| Formula | Theory | Shortest nearest-neighbor distance across the interface [Å] | Interfacial dipole shift [eV] |
|---|---|---|---|
| SnTe(100) (Fm3̄m) covered by LaTe(100) (Fm3̄m) | r²SCAN+rVV10 | 3.35 | -0.794 |